Simulation summary

[DFT-r2SCAN] Ce1 Fe2 P2 (space group I4/mmm): shear modulus μ = 88 GPa, Young's modulus (Y) = 198 GPa
[DFT-r2SCAN] Ta1 V1 W2 (space group Immm): shear modulus μ = 73 GPa, Young's modulus (Y) = 201 GPa
[DFT-r2SCAN] LuIn3 (space group Pm-3m): shear modulus μ = 25 GPa, Young's modulus (Y) = 65 GPa
[DFT-r2SCAN] GdRh3B2 (space group P6/mmm): shear modulus μ = 68 GPa, Young's modulus (Y) = 186 GPa
[DFT-r2SCAN] B2 Ce1 Co3 (space group P6/mmm): shear modulus μ = 125.1 GPa, Young's modulus (Y) = 311 GPa
[DFT-r2SCAN] TaFe3B2 (space group P6/mmm), no spin: shear modulus μ = 166 GPa, Young's modulus (Y) = 422 GPa
[r2SCAN+rVV10] 2H-barium nickelate (space group P6_3/mmc): shear modulus μ = 33 GPa, Young's modulus (Y) = 90 GPa
[r2SCAN+rVV10] barium ditelluride (space group I4/mcm): shear modulus μ = 18 GPa, Young's modulus (Y) = 46 GPa
[r2SCAN+rVV10] Cl1 F3 Th1 (space group C2/m): shear modulus μ = 28 GPa, Young's modulus (Y) = 74 GPa
[r2SCAN+U] Co1 Ni1 O6 Pt2 (space group R3): shear modulus μ = 91 GPa, Young's modulus (Y) = 240 GPa
[r2SCAN+rVV10] dysprosium oxysulfide (space group P-3m1): shear modulus μ = 75 GPa, Young's modulus (Y) = 189 GPa
[r2SCAN+rVV10] Gd1 Lu1 S3 (space group Cmcm): shear modulus μ = 36 GPa, Young's modulus (Y) = 94 GPa
[DFT-r2SCAN] Ga1 Ni1 Zr1 (space group P-62m): shear modulus μ = 84 GPa, Young's modulus (Y) = 213 GPa
[DFT-r2SCAN] LaNi2AsN (space group Cmcm): shear modulus μ = 79 GPa, Young's modulus (Y) = 200 GPa
[DFT-r2SCAN] Cd1 Hf3 (space group R3m): shear modulus μ = 57 GPa, Young's modulus (Y) = 144 GPa
[DFT-PBE] NaNO2 (space group Imm2): shear modulus μ = 11.2 GPa, Young's modulus (Y) = 29 GPa
[DFT-r2SCAN] Cr3B4 (space group Immm), no spin: shear modulus μ = 229 GPa, Young's modulus (Y) = 554 GPa
[r2SCAN+rVV10] Ag1 F6 Ga1 Tl2 (space group Fm-3m): shear modulus μ = 9.4 GPa, Young's modulus (Y) = 26.8 GPa
[DFT-r2SCAN] Ag1 Pt3 Zn4 (space group I4/mmm): shear modulus μ = 63 GPa, Young's modulus (Y) = 170 GPa
[DFT-PBE] rock-salt TiN (space group Fm-3m): shear modulus μ = 187 GPa, Young's modulus (Y) = 459 GPa [lab value: shear modulus 192 GPa (cubic), Young's modulus 343 GPa]
[DFT-PBE] Be3 C3 Sc2 (space group P6_3/mmc): shear modulus μ = 153 GPa, Young's modulus (Y) = 353 GPa
[r2SCAN+rVV10] TlCuSe (space group P4/nmm): shear modulus μ = 7 GPa, Young's modulus (Y) = 21 GPa
[r2SCAN+rVV10] F8 Sn1 V1 (space group Imm2): shear modulus μ = 19 GPa, Young's modulus (Y) = 47 GPa
[DFT-r2SCAN] Ca2In3 (space group P4/mbm): shear modulus μ = 21 GPa, Young's modulus (Y) = 54 GPa